Within PBEsol with Hubbard-I f levels, NpBi2 (P21/m) is found to have a calculated band gap in the Hubbard-I approximation (zero or set by a 4f level) of 0.0 eV.